Computed values

Crystal  Symmetry  System  Theory  Remark  Result
monoclinic Ga2O3  -  Ni_Ga center, on the Ga site with 6 O neighbours at a mean 2.00 Å, net spin 1 μB at charge 0 and 2 μB at charge -1  HISS  a lower electronic state was found; such barriers missed their lab check, and real ones can be far lower  classical capture barrier from the configuration-coordinate curves (electron capture at charge 0) 0.72 eV; Marcus capture barrier (electron capture at charge 0) 0.81 eV
beta-Si3N4  -  Sb_N center, on the N site with 3 Si neighbours at a mean 1.74 Å, net spin 1 μB at charge -3 and 0 μB at charge -4  HSE06  it has rearranged away from the named sites; one charge is never the lowest (negative U); an unsure charge correction; such barriers missed their lab check, and real ones can be far lower  classical capture barrier from the configuration-coordinate curves (electron capture at charge -3) 0.01 eV; Marcus capture barrier (electron capture at charge -3) 0.01 eV
wurtzite GaN  -  nearest-neighbor Si_Ga–V_N pair, net spin 1 μB at charge +1 and 0 μB at charge 0  r²SCAN  a lower electronic state was found; the pair isn't bound at some charges; such barriers missed their lab check, and real ones can be far lower  classical capture barrier from the configuration-coordinate curves (electron capture at charge +1) 0.20 eV; Marcus capture barrier (electron capture at charge +1) 0.16 eV; classical capture barrier from the configuration-coordinate curves (hole capture at charge 0) 0.79 eV; Marcus capture barrier (hole capture at charge 0) 0.60 eV
monoclinic HfO2  -  Rh_i center, net spin 1 μB at charge +4 and 0 μB at charge +3  r²SCAN  an unsure charge correction; one charge would lose its carrier to a band; the host also self-traps holes; such barriers missed their lab check, and real ones can be far lower  classical capture barrier from the configuration-coordinate curves (hole capture at charge +3) 0.28 eV
c-Si  -  Ni_Si center, net spin 0 μB at charge 0 and 1 μB at charge -1  HSE06  the spin is unsure; the carrier changes its orbital on the way; from an extrapolated curve; such barriers missed their lab check, and real ones can be far lower  classical capture barrier from the configuration-coordinate curves (electron capture at charge 0) 0.22 eV
InGaZnO4  P2/m  nearest-neighbor W_In–H_i pair, with its cations ordered, on the In site with 6 O neighbours at a mean 2.19 Å, net spin 1 μB at charge +3 and 2 μB at charge +2  r²SCAN  the pair isn't bound at some charges; from an extrapolated curve; such barriers missed their lab check, and real ones can be far lower  classical capture barrier from the configuration-coordinate curves (electron capture at charge +3) 0.08 eV; Marcus capture barrier (electron capture at charge +3) 0.09 eV; Marcus capture barrier (hole capture at charge +2) 0.23 eV
4H-SiC  P63mc  Tc on Si's site, on the quasi-cubic site of Si, net spin 2 μB at charge +1 and 1 μB at charge 0  HISS  from an extrapolated curve; such barriers missed their lab check, and real ones can be far lower  classical capture barrier from the configuration-coordinate curves (electron capture at charge +1) 2.50 eV
monoclinic ZrO2  P21/c  interstitial F, net spin 2 μB at charge +1 and 1 μB at charge 0, in a metastable form at charge 0  HSE06  the same atoms are lower as another defect; from an extrapolated curve; such barriers missed their lab check, and real ones can be far lower  classical capture barrier from the configuration-coordinate curves (electron capture at charge +1) 1.87 eV; Marcus capture barrier (electron capture at charge +1) 1.92 eV